DFT results

Within DD-PBE0 on HSE06 geometries, Cd on Al's site in wurtzite AlN (P63mc) (charge 0, spin 1/2, about C3v symmetry, nucleus: Al with 4 N at 1.89 to 1.92 Å, 7.14 Å from the atom with the most spin) (remark: the isotropic part lacks core polarization) is found to have a ²⁷Al Fermi contact coupling A_iso of 1.82 MHz and a ²⁷Al dipolar hyperfine coupling b (A_∥ = a_iso + 2b) of 0.47 MHz.